First-principles data

Formula  Symmetry  System  Functional  Remark  Result
α-quartz SiO<sub>2</sub>  -  (Hf<sub>Si</sub> + F<sub>O</sub>) complex, net spin 1 μB at charge 0 and 0 μB at charge -1, in a metastable form at charge -1  DD-r2SCAN + one-dimensional multiphonon theory with HSE06 coupling  it has rearranged away from the named sites; one charge is never the lowest (negative U); one vibration describes it poorly; such values missed their lab check badly, and real capture can be far faster  direct non-radiative multiphonon capture cross-section for electrons at 300 K, defect initially in charge state 0 1.6e-19 cm²
amorphous In-Ga mixed oxide with a molar In-to-Ga ratio of 1:1  -  In atom (bonded to 5 O; 3.62 Å from the defect) at interstitial H (charge +1; as a hydroxyl; nearest metals Ga at 2.5 Å, In at 2.6 Å, Ga at 2.6 Å, Ga at 2.7 Å and In at 2.8 Å)  HSE06 on r2SCAN geometries  such values missed their lab check, which had only other elements; a learned potential made the glass; includes a lasting rearrangement of the glass  indium-115 quadrupolar coupling C_Q 183 MHz
clean Mo(110)  -  band of the C-O stretch of O bonded to C and Mo (one mode per cell) at the reacting site after the step W(CO)6 → W(CO)5* + CO*, 1.1 nm² cell  rev-vdW-DF2  the product may have lower forms  mean internuclear distance r of the bonds taking part in the stretch 1.292 angstrom
Cu(hfac)(cod) adsorbed on Al-terminated θ-CuAl2(001) precovered with 3.8 C2H5 per nm²  -  1.83 nm² cell, cod: 1,5-cyclooctadiene, hfac: hexafluoroacetylacetonate  rev-vdW-DF2  this method missed its lab check on clean surfaces; the layer rearranges into a higher form than its reference, and a lower one may exist; an adsorbed state may be short-lived; it may split as it lands; a bond is so stretched that an adsorbate may be little more than its pieces; the clean surface was searched harder than the layer; it binds differently on the clean surface  change in adsorbate binding energy from the clean surface (positive = weakened, negative = strengthened) 0.82 eV
near-surface diffusion of O away from the bulk in Si/Ti-terminated TiSi(210)  -  axes b < c < a, 1.0 O atoms/nm², from its most stable site up to 2.15 Å deep to that on the surface  r2SCAN+rVV10 on rescaled rev-vdW-DF2 geometries  not checked against measurements; a host atom moved far off its site  overall energy barrier without zero-point correction 0.62 eV
luzonite Ga3AlAs4  P-43m  Sb on As's site, an ordered alloy, with the pure elements as reservoirs  r2SCAN with HSE06 band edges  not checked against measurements  defect formation energy E^f for a mid-gap Fermi level 0.75 eV; energetically most favorable charge state, Fermi level halfway between VBM and CBM 0.00 e
extra Rh in BPSG doped at 3 B and 2 P per 14 Si  -  charge +3, mean over cells' lowest sites  r2SCAN  the glass is a bond-switching model  electrons lost by Rh according to Bader charge analysis 1.47 e; total spin moment of the cell 1 Bohr magnetons
W<sub>2</sub>C  P-31m  vacancy-assisted Fe migration, on W's site, paired with a vacancy of W  PBEsol on r2SCAN geometries  not checked against measurements; activation energies built on it missed their lab check  migration energy along [001] 2.81 eV; upper-bound activation energy for migration in three dimensions 2.81 eV; peak energy of the highest impurity–vacancy exchange step, measured from the most strongly bound impurity–vacancy pair 1.87 eV